DFT results

We ran r²SCAN+rVV10 on monoclinic Cd<sub>2</sub>PbRb<sub>2</sub>Se<sub>4</sub> (No. 12) (uniaxial [010] strain of +3%, laterally clamped) and found that its calculated band gap E<sub>g</sub> is 1.57 eV.